{"formula": "entrance-channel complex of the gas-phase NbBr5 + AlCl3 → NbBr4Cl + AlBrCl2 exchange reaction", "case": "multiplicity = 1", "xc": "r2SCAN-D4//ωB97X-D3(BJ)", "remark": "not checked against measurements", "enthalpy at 298 K relative to the separated reactants [kJ/mol]": -53.8}
{"formula": "reactant complex of the gas-phase insertion Pt(CH3)3Cp + SiH2 → Pt(SiH2CH3)(CH3)2Cp", "case": "multiplicity = 1", "xc": "PBE0-D3(BJ)//ωB97X-D3(BJ)", "remark": "not checked against measurements", "enthalpy at 298 K relative to the separated reactants [kJ/mol]": -34.3}
{"formula": "the reactant complex of the gas-phase reaction MoCl5 + HOSiH2OSiH2OH → Mo(OSiH2OSiH2OH)Cl4 + HCl", "case": "doublet; second reactant: a molecular model of a pair of neighbouring silanols; surface modeled: silica", "xc": "r2SCAN-D4//ωB97X-D3(BJ)", "remark": "not checked against measurements", "enthalpy at 298 K relative to the separated reactants [kJ/mol]": -66.5}
{"formula": "the reactant complex of the gas-phase reaction Al(CH3CH(CH3)O)(CH3)2 + Si(OH)(OSiH3)3 → Al(OSi(OSiH3)3)(CH3CH(CH3)O)(CH3) + CH4", "case": "singlet; second reactant: a molecular model of a lone silanol; surface modeled: silica", "xc": "r2SCAN-D4//ωB97X-D3(BJ)", "remark": "not checked against measurements", "enthalpy at 298 K relative to the separated reactants [kJ/mol]": -94.5}
{"formula": "product complex for the gas-phase ligand-exchange reaction ScCl3 + SiH2I2 → ScCl2I + SiH2ClI", "case": "multiplicity = 1", "xc": "r2SCAN-D4//ωB97X-D3(BJ)", "remark": "not checked against measurements", "enthalpy at 298 K relative to the separated reactants [kJ/mol]": -68.5}
{"formula": "reactant complex of the gas-phase ligand exchange Ni(CH2CHCH2)Cp + Al(CH3)2Cl → NiCpCl + Al(CH2CHCH2)(CH3)2", "case": "multiplicity = 1", "xc": "ωB97M-V//ωB97X-D3(BJ)", "remark": "not checked against measurements; spin-contaminated", "enthalpy at 298 K relative to the separated reactants [kJ/mol]": -36.2}
{"formula": "reactant complex of the gas-phase reaction Si(CH3)2(N(CH3)2)2 + C6H5OH → Si(CH3)2(OC6H5)(N(CH3)2) + HN(CH3)2", "case": "singlet; second reactant: a molecular model of a phenolic hydroxyl; surface modeled: an oxidised carbon mask, or a resist", "xc": "r2SCAN-D4//ωB97X-D3(BJ)", "remark": "not checked against measurements", "enthalpy at 298 K relative to the separated reactants [kJ/mol]": -41.4}
{"formula": "product complex for the gas-phase ligand-exchange reaction Zn(C2H5)2 + AlH3 → ZnH(C2H5) + AlH2(C2H5)", "case": "multiplicity = 1", "xc": "ωB97M-V//ωB97X-D3(BJ)", "remark": "not checked against measurements", "enthalpy at 298 K relative to the separated reactants [kJ/mol]": -119.7}
{"formula": "reactant complex of the gas-phase ligand exchange Rh(MeCp)(chd) + AlH3 → RhH(chd) + AlH2(MeCp)", "case": "singlet; chd: 1,3-cyclohexadiene", "xc": "PW6B95-D3(BJ)//ωB97X-D3(BJ)", "remark": "not checked against measurements", "enthalpy at 298 K relative to the separated reactants [kJ/mol]": -57.3}
{"formula": "intermediate of the gas-phase oxidative addition Rh(MeCp) + Si2H6 → Rh(MeCp)(SiH3)2", "case": "triplet state, old and new bonds both present", "xc": "PBE0-D3(BJ)//ωB97X-D3(BJ)", "remark": "not checked against measurements", "enthalpy at 298 K relative to the separated reactants [kJ/mol]": -153.0}
{"formula": "the product complex of the gas-phase silylation Rh(CH2CHCHCH2)Cp + SiH4 → Rh(CH2CHCHCH2)(SiH3) + CpH", "case": "singlet", "xc": "PW6B95-D3(BJ)//ωB97X-D3(BJ)", "remark": "not checked against measurements", "enthalpy at 298 K relative to the separated reactants [kJ/mol]": 8.3}
{"formula": "product complex for the gas-phase ligand-exchange reaction Al(C2H5)3 + BH3 → AlH(C2H5)2 + BH2CH2CH3", "case": "multiplicity = 1", "xc": "PW6B95-D3(BJ)//ωB97X-D3(BJ)", "remark": "not checked against measurements", "enthalpy at 298 K relative to the separated reactants [kJ/mol]": -176.5}
{"formula": "reactant complex of the gas-phase reaction Si(OCH3)3(CH2CH2CH3) + Si(O)(OSiH3)2 → Si(OCH3)(OSiH3)2(OSi(OCH3)2(CH2CH2CH3))", "case": "singlet; second reactant: a molecular model of a silanone, which is an Si=O; surface modeled: silica", "xc": "ωB97M-V//ωB97X-D3(BJ)", "remark": "not checked against measurements", "enthalpy at 298 K relative to the separated reactants [kJ/mol]": -144.7}
{"formula": "gas-phase ligand-exchange intermediate (reactants TiI4 + Al(CH3)2Cl, products TiClI3 + Al(CH3)2I)", "case": "singlet spin state, old bonds retained alongside the new", "xc": "r2SCAN-D4//ωB97X-D3(BJ)", "remark": "not checked against measurements", "enthalpy at 298 K relative to the separated reactants [kJ/mol]": -33.6}
{"formula": "the reactant complex of the gas-phase oxidative addition Rh(C2H4)(acac) + HCl → RhH(C2H4)(acac)Cl", "case": "singlet; acac: acetylacetonate", "xc": "r2SCAN-D4//ωB97X-D3(BJ)", "remark": "not checked against measurements", "enthalpy at 298 K relative to the separated reactants [kJ/mol]": -78.5}
{"formula": "product complex for the gas-phase ligand-exchange reaction ZrCl4 + Zn(C2H5)2 → Zr(C2H5)Cl3 + Zn(C2H5)Cl", "case": "multiplicity = 1", "xc": "ωB97M-V//ωB97X-D3(BJ)", "remark": "not checked against measurements", "enthalpy at 298 K relative to the separated reactants [kJ/mol]": -60.8}
{"formula": "product complex for the gas-phase ligand-exchange reaction MoO2Br2 + Zn(C2H5)2 → MoO2(C2H5)Br + Zn(C2H5)Br", "case": "multiplicity = 1", "xc": "PW6B95-D3(BJ)//ωB97X-D3(BJ)", "remark": "not checked against measurements", "enthalpy at 298 K relative to the separated reactants [kJ/mol]": -106.5}
{"formula": "the reactant complex of the gas-phase abstraction BCl3 + SiH3 → BCl2 + SiH3Cl", "case": "doublet", "xc": "r2SCAN-D4//ωB97X-D3(BJ)", "remark": "not checked against measurements", "enthalpy at 298 K relative to the separated reactants [kJ/mol]": -31.2}
{"formula": "reactant complex of the gas-phase protolysis MoH2Cp2 + HCl → MoHCp2Cl + H2", "case": "multiplicity = 1", "xc": "r2SCAN-D4//ωB97X-D3(BJ)", "remark": "not checked against measurements", "enthalpy at 298 K relative to the separated reactants [kJ/mol]": -37.0}
{"formula": "product complex for the gas-phase ligand-exchange reaction NbBr5 + Al(C2H5)3 → Nb(C2H5)Br4 + Al(C2H5)2Br", "case": "multiplicity = 1", "xc": "r2SCAN-D4//ωB97X-D3(BJ)", "remark": "not checked against measurements", "enthalpy at 298 K relative to the separated reactants [kJ/mol]": -117.6}
{"formula": "product complex of the gas-phase protolysis Ti(N(CH3)2)4 + HCl → Ti(N(CH3)2)3Cl + HN(CH3)2", "case": "multiplicity = 1", "xc": "PW6B95-D3(BJ)//ωB97X-D3(BJ)", "remark": "not checked against measurements", "enthalpy at 298 K relative to the separated reactants [kJ/mol]": -141.1}
{"formula": "the reactant complex of the gas-phase reaction HfI4 + Si(CH3)(OSiH3)3 → Hf(CH3)I3 + SiI(OSiH3)3", "case": "singlet; second reactant: a molecular model of a methyl; surface modeled: a low-k organosilicate", "xc": "ωB97M-V//ωB97X-D3(BJ)", "remark": "not checked against measurements", "enthalpy at 298 K relative to the separated reactants [kJ/mol]": -39.0}
{"formula": "the reactant complex of the gas-phase oxidative addition RhCl(PF3)2 + NH3 → RhH(NH2)Cl(PF3)2", "case": "singlet", "xc": "r2SCAN-D4//ωB97X-D3(BJ)", "remark": "not checked against measurements", "enthalpy at 298 K relative to the separated reactants [kJ/mol]": -149.2}
{"formula": "reactant complex for CH3C(O)OH + cyclo[OSiH2OSiH2OSiH2] → CH3C(O)OSiH2OSiH2OSiH2OH in the gas phase", "case": "singlet; second reactant: a molecular model of a siloxane ring of three Si; surface modeled: silica", "xc": "ωB97M-V//ωB97X-D3(BJ)", "remark": "not checked against measurements", "enthalpy at 298 K relative to the separated reactants [kJ/mol]": -29.8}